Calculated properties

[r2SCAN meta-GGA] ScHf₃Zn₄ [Pmmm]: states at the Fermi level = 0.59 per eV per atom
[r2SCAN meta-GGA] Sr₃Ca₃Ru₄O₁₄ [P1]: states at the Fermi level = 0.19 per eV per atom